Calculated properties

With vdW-DF-C09, we obtain for CaAgLaGa [F-43m] an average volume per atom of 24.9 Å³ per atom.
With LAK, we obtain for Be3MgS2Se2 [R3m] an effective mass of electrons of 0.41 m_e.
In the lab, unstrained C (diamond, Fd-3m) shows a highest zone-centre phonon of 1332.3 cm⁻¹ (Raman). With PET-OMAD-S (machine-learned potential), we obtain for diamond (C) (shear strain of +3.38% between the [001] and [110] directions) (remark: without LO-TO splitting) a top zone-centre optical mode of 1346 cm⁻¹.
Calculations on NiNb [P2<sub>1</sub>/m] (with the lattice vectors of NiHf) with r2SCAN yield a density of states N(E) averaged over approximately E<sub>F</sub> ± 0.2 eV of 1.081 states/eV per atom and a mean magnitude of the group velocity on the Fermi surface of 1.999 10⁵ m/s.
Calculations on AgCuCdSiS<sub>4</sub> [I-4] with Hartree-Fock (remark: doubtful: it relaxed to a cell whose proportions differ from the given one's by over 8%; without LO-TO splitting) yield a top zone-centre optical mode of 533 cm⁻¹.
Calculations on SrZrSi<sub>2</sub>O<sub>7</sub> [C2] with r2SCAN+D3(BJ) yield a static ε<sub>r</sub> of 11.3.
Calculations on Mo<sub>4</sub>SiC<sub>2</sub>P [P-6m2] with SCAN yield a density of states N(E) averaged over approximately E<sub>F</sub> ± 0.2 eV of 0.610 states/eV per atom.
With WC, we obtain for ScTiSi [P4/nmm] a formation enthalpy of -0.73 eV/atom.